DFT results

Formula	Case	Theory	Remark	Result
parallel-stacked bilayer MoS2 along the AbA BcB → AbA CaC sliding path	εxx = εyy = -1%, atomic planes listed from the bottom, A/B/C for anions and a/b/c for cations	LDA	not checked against measurements; the LDA lacks long-range dispersion	Eb 12.60 meV/Å^2
bilayer of H-WSTe (Te-W-S from the bottom) on WSe2 sliding from AbA BaB to AbA CbC stacking	sites labeled bottom to top, uppercase for anions and lowercase for cations, strained to the same lattice parameter	optB86b-vdW	not checked against measurements; sensitive to the choice of valence shells	interlayer binding energy per unit area in the AbA BaB configuration 26.42 meV/Å^2; sliding barrier Eb from the AbA BaB state 40.54 meV per unit cell; interlayer sliding barrier per unit area starting from the AbA BaB configuration 4.248 meV/Å^2; interlayer sliding barrier starting from AbA CbC stacking 0.96 meV per unit cell; maximum interlayer shear stress for sliding out of AbA BaB stacking 790 MPa
SnSe2/Ga2Se3 heterobilayer with polar α-In2Se3-type Ga2Se3	1×1 on 1×1 unit cells, mismatch taken up by the polar layer, its dipole directed away from SnSe2, which is on the side with sixfold coordination	optB86b-vdW	not checked against measurements	Eb 21.32 meV/Å^2; interlayer spacing d (between the facing atomic planes) 2.950 Å
a 4-layer stack of WSe2 in AbA BcB CaC AbA stacking	sites lettered from the bottom, anions in capitals	r2SCAN+rVV10	not checked against measurements	Eb per interface 21.82 meV/Å^2
PtSe2/Ga2S3 heterobilayer with polar α-In2Se3-type Ga2S3	commensurate 1×1/1×1 heterobilayer, strain applied to the polar layer, whose dipole points at PtSe2 on its 4-fold coordinated face	optB86b-vdW	not checked against measurements	Eb 20.44 meV/Å^2; interlayer spacing d (between the facing atomic planes) 2.960 Å; V(top vacuum) − V(bottom vacuum) 1.174 V
a 4-layer stack of WS2 in AbA BcB CaC BcB stacking	sites lettered from the bottom, anions in capitals	r2SCAN+rVV10	not checked against measurements	Eb per interface 22.20 meV/Å^2
an antiparallel bilayer of HfSe2 sliding from AbC AcB to AbC BaC stacking	at +4% biaxial strain, sites lettered from the bottom, anions in capitals	LDA	not checked against measurements; the LDA lacks long-range dispersion	Eb 10.46 meV/Å^2
monolayer ZrS2 on a polar monolayer of α-In2Se3-type Ga2Se3	1×1 on 1×1 cells, the polar layer strained to fit, the polar layer's dipole towards ZrS2, which lies on its fourfold side	r2SCAN+rVV10	not checked against measurements; rough, as the gap is nearly or fully closed	Eb 17.47 meV/Å^2; interlayer spacing d (between the facing atomic planes) 3.110 Å; areal density of electrons transferred from the polar layer to ZrS2 13.18 ×10¹² cm⁻²
stack of MoS2, WS2 and WS2 (bottom to top) in AbA BcB AbA stacking	sites labeled bottom to top, uppercase for anions and lowercase for cations, strained to the same lattice parameter	LDA	not checked against measurements; the LDA lacks long-range dispersion	Eb per interface 12.19 meV/Å^2
monolayer SnS2 on a polar monolayer of α-In2Se3-type Ga2Se3	1×1 on 1×1 cells, the polar layer strained to fit, the polar layer's dipole away from SnS2, which lies on its sixfold side	optB86b-vdW	not checked against measurements	Eb 20.68 meV/Å^2; interlayer spacing d (between the facing atomic planes) 3.030 Å
bilayer of α-In2Se3-type Ga2S3 (fourfold side down) on α-In2Se3-type Ga2S3 (fourfold side up) sliding from AcBbA BcCaB to AcBbA CaAbC stacking	sites labeled bottom to top, uppercase for anions and lowercase for cations	LDA	not checked against measurements; the LDA lacks long-range dispersion	Eb 8.49 meV/Å^2
5-layer stack of BN in Ab Ba Ac Ca Ac stacking	sites labeled bottom to top, uppercase for anions and lowercase for cations	r2SCAN+rVV10	not checked against measurements	Eb per interface 21.40 meV/Å^2; electrostatic potential jump from the vacuum below to the vacuum above 125.2 mV; vertical 2D polarization (up is positive) 1.109 pC/m
antiparallel PtS2 bilayer undergoing an interlayer translation from the AbC AcB to the AbC BaC registry	εxx = εyy = -2%, atomic planes listed from the bottom, A/B/C for anions and a/b/c for cations	LDA	not checked against measurements; the LDA lacks long-range dispersion	Eb 13.60 meV/Å^2
bilayer of α-In2Se3-type In2S3 (fourfold side down) sliding from AbBcA BaAcB to AbBcA CbBaC stacking	sites labeled bottom to top, uppercase for anions and lowercase for cations	rev-vdW-DF2	not checked against measurements; rough, as the gap is nearly or fully closed; a layer's own planes slip at some shifts, so it may keep its form only by symmetry; sensitive to the choice of valence shells	interlayer binding energy (in AbBcA BaAcB stacking) 16.42 meV/Å²; peak interlayer shear stress (out of AbBcA BaAcB stacking) 344 MPa
parallel bilayer of boron phosphide on MoS2 sliding from AbA Bc to AbA Ca stacking	sites labeled bottom to top, uppercase for anions and lowercase for cations, strained to the same lattice parameter	optB86b-vdW	not checked against measurements; sensitive to the choice of valence shells	interlayer binding energy (in AbA Bc stacking) 25.40 meV/Å²
MoS2/Ga2S3 heterobilayer with polar α-In2Se3-type Ga2S3	2×2 on √3×√3 R30°, polar layer lattice-matched by strain and polarized away from MoS2, contact on its octahedral side	r2SCAN+rVV10	not checked against measurements	Eb 15.32 meV/Å^2; interlayer spacing d (between the facing atomic planes) 3.390 Å; V(top vacuum) − V(bottom vacuum) -1.562 V; areal density of electrons transferred from the polar layer to MoS2 0.65 ×10¹² cm⁻²
sliding vdW heterobilayer (top layer PtS2, bottom layer HfS2, 0° twist, initial stacking AbC AbC, final stacking AbC BcA)	sites labeled bottom to top, uppercase for anions and lowercase for cations, strained to the same lattice parameter	optB86b-vdW	not checked against measurements; sensitive to the choice of valence shells	interlayer binding energy (in AbC AbC stacking) 23.16 meV/Å²; sliding barrier (out of AbC AbC stacking) 33.84 meV per unit cell; sliding barrier per area (out of AbC AbC stacking) 3.055 meV/Å²; sliding barrier (out of AbC BcA stacking) 6.08 meV per unit cell; peak interlayer shear stress (out of AbC AbC stacking) 641 MPa
bilayer of WSSe (S-W-Se from the bottom) on WSSe (Se-W-S from the bottom) sliding from AbA BcB to AbA CaC stacking	sites labeled bottom to top, uppercase for anions and lowercase for cations	optB86b-vdW	not checked against measurements; sensitive to the choice of valence shells	Eb 24.91 meV/Å^2; energy barrier for interlayer sliding 15.98 meV per unit cell; areal sliding energy barrier 1.767 meV/Å^2; maximum lateral force per unit area during interlayer sliding 480 MPa
antiparallel SnSe2 bilayer undergoing an interlayer translation from the AbC AcB to the AbC BaC registry	εxx = εyy = -4%, atomic planes listed from the bottom, A/B/C for anions and a/b/c for cations	optB86b-vdW	not checked against measurements; sensitive to the choice of valence shells	Eb 21.49 meV/Å^2; energy barrier for interlayer sliding 17.91 meV per unit cell; areal sliding energy barrier 1.529 meV/Å^2; maximum lateral force per unit area during interlayer sliding 363 MPa
4-monolayer-thick MoSe2 film stacked AbA/BcB/AbA/BcB from bottom to top	sites labeled bottom to top, uppercase for anions and lowercase for cations	LDA	not checked against measurements; the LDA lacks long-range dispersion	Eb per interface 12.89 meV/Å^2
bilayer of H-WSTe (Te-W-S from the bottom) on MoSe2 sliding from AbA BcB to AbA CaC stacking	sites labeled bottom to top, uppercase for anions and lowercase for cations, strained to the same lattice parameter	optB86b-vdW	not checked against measurements; sensitive to the choice of valence shells	interlayer binding energy per unit area in the AbA CaC configuration 25.66 meV/Å^2; sliding barrier Eb from the AbA CaC state 20.86 meV per unit cell; interlayer sliding barrier per unit area starting from the AbA CaC configuration 2.189 meV/Å^2; sliding barrier (out of AbA BcB stacking) 11.48 meV per unit cell; maximum interlayer shear stress for sliding out of AbA CaC stacking 542 MPa
bilayer of WSSe (S-W-Se from the bottom) on WSe2 sliding from AbA BcB to AbA CaC stacking	sites labeled bottom to top, uppercase for anions and lowercase for cations, strained to the same lattice parameter	optB86b-vdW	not checked against measurements; sensitive to the choice of valence shells	interlayer binding energy (in AbA BcB stacking) 25.22 meV/Å²; sliding barrier (out of AbA BcB stacking) 19.55 meV per unit cell; sliding barrier per area (out of AbA BcB stacking) 2.121 meV/Å²; sliding barrier Eb from the AbA CaC state 12.56 meV per unit cell; peak interlayer shear stress (out of AbA BcB stacking) 543 MPa
heterostructure of monolayer WS2 on polar monolayer CuGaP2Se6	1×1 polar layer strained to the 2×2 WS2 lattice, with its polarization and copper side toward the overlayer	r2SCAN+rVV10	not checked against measurements	Eb 17.69 meV/Å^2; interlayer spacing d (between the facing atomic planes) 3.390 Å; V(top vacuum) − V(bottom vacuum) 0.301 V; areal density of electrons transferred from the polar layer to WS2 2.31 ×10¹² cm⁻²
monolayer WS2 on a polar monolayer of CuInP2S6	2×2 on 1×1 cells, the polar layer strained to fit, the polar layer's dipole away from WS2, which lies on its side without the Cu	rev-vdW-DF2	not checked against measurements	Eb 16.47 meV/Å^2; interlayer spacing d (between the facing atomic planes) 3.260 Å; V(top vacuum) − V(bottom vacuum) -0.417 V